r2SCAN+rVV10 predicts that Pm-3m ScPd3(100) on Fm-3m Cu(100), fit 3 has an ideal work of separation of 3.25 J/m2, a smallest cross-interface atomic separation of 2.39 Å and a ΔΦ (ScPd3 relative to Cu) of 0.128 eV.

r2SCAN+rVV10 gives cubic SrTiO3(110) deposited on tetragonal CuInS2(110) an ideal work of separation of 1.15 J/m2, a smallest cross-interface atomic separation of 2.23 Å and an interface dipole Δ of -0.928 eV.

r2SCAN+rVV10 predicts that tetragonal AlInP2(100) [zincblende (110)] deposited on tetragonal ZnSnP2(110) has an ideal work of separation of 2.05 J/m2, a smallest cross-interface atomic separation of 2.35 Å and an interface dipole Δ of -0.00692 eV.

r2SCAN+rVV10 gives antiperovskite Sr3BiN(110) deposited on cubic KCl(110), fit 2 an ideal work of separation of 0.522 J/m2, a smallest cross-interface atomic separation of 2.90 Å and an interface dipole Δ of 0.399 eV.

r2SCAN+rVV10 predicts that Fm-3m Pt(110) on I-42d CuGaSe2(110) (remark: this method failed a lab check: work of separation) has an ideal work of separation of 2.28 J/m2.

r2SCAN+rVV10 gives cubic VN(100) deposited on Heusler Co2MnGe(100) an ideal work of separation of 4.79 J/m2, a smallest cross-interface atomic separation of 1.88 Å and a ΔΦ (VN relative to Co2MnGe) of -0.407 eV.

r2SCAN+rVV10 predicts that cubic Co2MnSi(110) deposited on tetragonal NbTe4(110) has an ideal work of separation of 1.69 J/m2, a smallest cross-interface atomic separation of 2.49 Å and a ΔΦ (Co2MnSi relative to NbTe4) of 0.823 eV.

r2SCAN+rVV10 predicts that rock-salt NdS(100) deposited on tetragonal Cu2WS4(001) (remark: this method failed a lab check: work of separation) has an ideal work of separation of 0.636 J/m2.

r2SCAN+rVV10 predicts that hexagonal Cr2AlC(0001) deposited on fcc Cu(110), fit 3 has an ideal work of separation of 3.97 J/m2, a smallest cross-interface atomic separation of 2.40 Å and a ΔΦ (Cr2AlC relative to Cu) of 0.122 eV.

r2SCAN+rVV10 gives cubic CoSi(100) deposited on cubic KCl(100), fit 2 (remark: this method failed a lab check: work of separation) an ideal work of separation of 0.383 J/m2.

r2SCAN+rVV10 gives cubic TaN(100) deposited on kesterite Cu2ZnGeTe4(001) (remark: this method failed a lab check: work of separation) an ideal work of separation of 1.10 J/m2.

r2SCAN+rVV10 gives cubic CsF(100) deposited on cubic Ge(110), fit 3 an ideal work of separation of 0.187 J/m2, a smallest cross-interface atomic separation of 3.36 Å and an interface dipole Δ of -0.301 eV.

r2SCAN+rVV10 gives tetragonal InGaP2(112) [zincblende (110)] deposited on cubic Ge(110), fit 2 an ideal work of separation of 2.14 J/m2, a smallest cross-interface atomic separation of 2.36 Å and an interface dipole Δ of -0.131 eV.

r2SCAN+rVV10 predicts that hexagonal Ru(10-11) deposited on orthorhombic NiGe(001) has an ideal work of separation of 3.91 J/m2, a smallest cross-interface atomic separation of 2.32 Å and a ΔΦ (Ru relative to NiGe) of 0.447 eV.

r2SCAN+rVV10 predicts that fcc Al(100) deposited on orthorhombic LaInO3(100) (remark: this method failed a lab check: work of separation) has an ideal work of separation of 1.75 J/m2.

r2SCAN+rVV10 gives rock-salt PaN(100) deposited on TiSi2(010) [Fddd] an ideal work of separation of 2.55 J/m2, a smallest cross-interface atomic separation of 1.88 Å and a ΔΦ (PaN relative to TiSi2) of -1.65 eV.

r2SCAN+rVV10 gives hexagonal LaCu2(0001) deposited on hexagonal TaS2(0001) an ideal work of separation of 2.54 J/m2, a smallest cross-interface atomic separation of 2.73 Å and a ΔΦ (LaCu2 relative to TaS2) of -3.36 eV.

r2SCAN+rVV10 gives W(110) in contact with ZrO2(101) (tetragonal zirconia structure) (remark: this method failed a lab check: a work of adhesion's change between two substrates) an ideal work of separation of 1.79 J/m2, a metal–substrate work of adhesion W_a (not exceeding 2σ_metal) of 1.79 J/m2 and an angle of contact of 123 °.

r2SCAN+rVV10 gives hexagonal MoTe2(0001) deposited on tetragonal CuBSe2(110) an ideal work of separation of 0.262 J/m2, a smallest cross-interface atomic separation of 3.52 Å and an interface dipole Δ of 0.0564 eV.

r2SCAN+rVV10 predicts that fcc Pt(111) deposited on tetragonal AgYTe2(100), fit 3 (remark: this method failed a lab check: work of separation) has an ideal work of separation of 2.14 J/m2.

r2SCAN+rVV10 predicts that orthorhombic ScGe(010) deposited on cubic TiN(100) has an ideal work of separation of 1.40 J/m2, a smallest cross-interface atomic separation of 2.19 Å and a ΔΦ (ScGe relative to TiN) of 0.000712 eV.

r2SCAN+rVV10 predicts that A15 Nb3Au(100) deposited on cubic ScAs(100) has an ideal work of separation of 2.38 J/m2, a smallest cross-interface atomic separation of 2.56 Å and a ΔΦ (Nb3Au relative to ScAs) of 0.210 eV.

r2SCAN+rVV10 gives ε-Cu15Si4(110) deposited on hexagonal Zr(0001) an ideal work of separation of 3.65 J/m2, a smallest cross-interface atomic separation of 2.54 Å and a ΔΦ (Cu15Si4 relative to Zr) of 0.0684 eV.

r2SCAN+rVV10 gives tetragonal MnGa(001) deposited on mullite-type Bi2Al4O9(100) (remark: this method failed a lab check: work of separation) an ideal work of separation of 2.08 J/m2.